Compound, Space group, Theory, Volume per atom [Å³ per atom]
PbAg3SeI3, R3m, r2SCAN, 33.0